Hf2MnRh in Fm-3m, (110) surface, 6.7 Å film
functional: PBEsol
mean nearest-neighbour distance: 2.700 angstrom
vertical distance between the film's topmost and bottommost nuclei: 4.548 angstrom
minimum interatomic distance: 2.627 angstrom